Calculated properties

According to DFT (r2SCAN), interstitial oxygen complexed with a gallium-on-zinc antisite defect (O_i–Ga_Zn) in InGaZnO4 [P2/m] (ordered cation arrangement, most stable geometry at each charge q) (remark: not checked against measurements) has a lowest principal value of the elastic dipole (positive if it expands the crystal) (charge -1, Fermi level at the valence band top) of 2.5 eV, a middle principal value of the elastic dipole (positive if it expands the crystal) (charge -1, Fermi level at the valence band top) of 14.3 eV and a highest principal value of the elastic dipole (positive if it expands the crystal) (charge -1, Fermi level at the valence band top) of 17.2 eV.

According to DFT (r2SCAN), a stack of SiO2 on Si(001) under 1.5% biaxial tension (IF2) (remark: one small model of the interface; the same calculation in HSE06 missed its lab check) has a valence band offset (VBM of Si less that of amorphous SiO2) of 3.68 eV and a conduction band offset (CBM of amorphous SiO2 less that of Si) of 2.18 eV.

At the RPBE//rev-vdW-DF2 level, the bond-breaking step that turns adsorbed CHNH2 into adsorbed CHNH plus hydrogen adatom on Hf/N-terminated HfN(100) (remark: not checked against measurements; the program warned about an electronic state) shows a reaction energy (each species adsorbed separately) of -1.17 eV.

At the r²SCAN ΔSCF on r²SCAN+rVV10 geometries level, an O atom (bonded to C, and to Al of the surface) of intact adsorbed RuCpEt(CO)2 on amorphous Al2O3 surface at a coverage of 7.2 OH per nm² (θ = 0.90 nm⁻²) (remark: its lab check passed, but had no case like this; one small patch, and a learned potential made the glass; the surface is metastable, as it has a lower form) shows a core-level O 1s binding energy (from the vacuum level of the adsorbate-free surface, calibrated to one measured line) of 538.91 eV, a core-level O 1s binding-energy shift (relative to the substrate's own line) of 2.87 eV, an initial-state part of the O 1s shift (relative to the substrate's own line) of 3.13 eV and a final-state (screening) part of the O 1s shift (relative to the substrate's own line) of -0.26 eV.

According to HISS, amorphous gallium zinc oxide (Ga:Zn = 2:1 in atomic ratio) with interstitial hydrogen (simulation cell of 168 atoms, sample ID 3, Fermi level at the conduction band bottom, energies vs. ½H2) (remark: a learned potential made the glass; not checked against measurements) has a formation energy at the most stable site (charge +1) of -0.13 eV and a formation energy at the most stable site (charge -1, counting only the hydride at -1) of 0.15 eV.

According to LAK on r²SCAN geometries, an In atom (with a share of the trapped electrons; neighbours O at 2.10, 2.10 and 2.13 Å; nearest metal In at 2.86 Å; 1.85 Å from the defect) at an O vacancy (charge 0; the missing O was bonded to 2 In and 2 Zn; nearest metals Zn at 1.7 Å, In at 1.8 Å, In at 2.0 Å, Zn at 2.4 Å and Zn at 3.1 Å) in amorphous InGaZnO_x (In/Ga/Zn molar ratio 5/1/6) (remark: such values missed their lab check, which had only other elements; a learned potential made the glass) has a quadrupole coupling C_Q of ¹¹⁵In of -90 MHz and a field-gradient asymmetry η of 0.58.

According to hybrid DFT (HSE06), phosphorus at the carbon position complexed with oxygen at the carbon position (P_C–O_C) in 4H-SiC (global-minimum configuration found for each charge state) (remark: not checked against measurements) has a relaxation volume (charge +1, Fermi level at the valence band top) of 13.0 Å³, a relaxation volume (charge +1, Fermi level at the conduction band bottom) of 13.3 Å³, a slope of the formation energy with tensile biaxial strain in the (001) plane (charge +1, Fermi level at the valence band top) of -334 meV/%, a slope of the formation energy with tensile strain under uniaxial stress along [100] (charge +1, Fermi level at the valence band top, minimum over orientations) of -219 meV/% and a slope of the formation energy with tensile strain under uniaxial stress along [100] (charge +1, Fermi level at the valence band top, maximum over orientations) of 15 meV/%.

According to r²SCAN+rVV10, a 5-atom Ir cluster on TiN(111), with a full layer of O in the places of the next N, and H on one O in three (lowest-energy isomer identified, without surface reaction) (remark: this method missed its lab check; a larger cell may hold a lower, longer shape; rests on an intact structure that is metastable against reacting with the surface; the program warned about an electronic state; an idealized termination) has a binding energy per atom against isolated adatoms (positive if bound) of 2.93 eV, an energy to detach one atom as an isolated adatom of 3.60 eV, an energy per atom relative to the bulk metal of 3.28 eV, a binding energy per atom against free atoms (positive if bound) of 4.30 eV and an energy to split into adsorbed clusters of 3 and 2 atoms of 4.17 eV.

According to transition-state theory on r²SCAN+rVV10, p-toluidine adsorbed on bare Ru(0001) (1.01 nm² cell) has a Arrhenius activation energy of molecular desorption (250 °C) of 3.61 eV, a log10 of the prefactor of molecular desorption in s⁻¹ (250 °C) of 20.0, a log10 of the rate constant of molecular desorption in s⁻¹ (150 °C) of -23.0, a log10 of the rate constant of molecular desorption in s⁻¹ (250 °C) of -14.8, a log10 of the rate constant of molecular desorption in s⁻¹ (350 °C) of -9.2 and a log10 of the rate constant of molecular desorption in s⁻¹ (450 °C) of -5.2.

According to B3LYP-D4/C-PCM, HF2⁻-mediated Si–O bond scission in the SiO2 model cluster Si(OSiH3)2(OCH3)-OSiH3 in water (3 additional explicit water molecules, 1 M etchant, associative mechanism) (remark: this method missed its lab check) has a Gibbs energy rise at 25 °C (between the two points that set ωB97M-V's barrier) of 72.0 kJ/mol.

At the rev-vdW-DF2 level, Si2H6 on a (2×1)-O overlayer at threefold hollows on W(110), θ_O = 1/2 ML (intact molecule, surface coverage 0.88 nm^-2) (remark: at best metastable, as a reacted form is lower in r2SCAN+rVV10) shows a shortest bond from adsorbate H to surface W of 1.98 Å.

At the ωB97M(2)//PBE0-D3(BJ) level, the gas-phase reaction HfEt2 → HfEt + Et (remark: not checked against measurements) shows a bond dissociation enthalpy at 298 K of 283.4 kJ/mol.